Calculated properties

With r2SCAN meta-GGA, we obtain for CuRh3Sr2 (R-3m) a DOS at the Fermi level of 0.60 per eV per atom.